DFT results

compound  space group  case  method  result
La2CuO2  I4/mmm  -  HSE06  density of states N(E) averaged over approximately E<sub>F</sub> ± 0.2 eV 0.270 states/eV per atom; arithmetic mean of the Voigt and Reuss shear moduli 18.77 GPa; aggregate Young's modulus Y (VRH) 50.82 GPa; stiffness matrix element C11 118.0 GPa; stiffness matrix element C12 39.57 GPa; stiffness matrix element C13 29.05 GPa
intermetallic MgLuZn  P-62m  cell parameters taken from MgLaZn  PBEsol  density of states N(E) averaged over approximately E<sub>F</sub> ± 0.2 eV 0.811 states/eV per atom
titanium monoxide (TiO)  P-62m  -  HSE06  density of states N(E) averaged over approximately E<sub>F</sub> ± 0.2 eV 0.062 states/eV per atom
intermetallic Ta<sub>2</sub>VCo<sub>2</sub>Ni  C2/m  -  optB88-vdW  density of states N(E) averaged over approximately E<sub>F</sub> ± 0.2 eV 1.111 states/eV per atom
intermetallic ScTaMo<sub>4</sub>  F-43m  -  vdW-DF  density of states N(E) averaged over approximately E<sub>F</sub> ± 0.2 eV 0.523 states/eV per atom
intermetallic Fe<sub>3</sub>SnAl<sub>2</sub>  P4/mmm  -  LDA  density of states N(E) averaged over approximately E<sub>F</sub> ± 0.2 eV 0.961 states/eV per atom; degree of spin polarisation around E<sub>F</sub> -45.03 %; max. atomic spin moment m<sub>s</sub> 0.633 μ_B
lanthanum scandium nitride LaSc<sub>3</sub>N<sub>4</sub>  P4/mmm  -  PBEsol  density of states N(E) averaged over approximately E<sub>F</sub> ± 0.2 eV 0.149 states/eV per atom; arithmetic mean of the Voigt and Reuss shear moduli 103.4 GPa; aggregate Young's modulus Y (VRH) 254.9 GPa; stiffness matrix element C11 311.0 GPa; stiffness matrix element C12 76.77 GPa; stiffness matrix element C13 86.98 GPa
ordered Sn<sub>0.25</sub>Si<sub>0.25</sub>Ge<sub>0.5</sub>  Fmm2  (010) biaxial strain, ε = +1.5%  r2SCAN  density of states N(E) averaged over approximately E<sub>F</sub> ± 0.2 eV 0.030 states/eV per atom; strain energy E<sub>s</sub> 4.090 meV/atom; mean in-plane stress (negative in compression) 1.673 GPa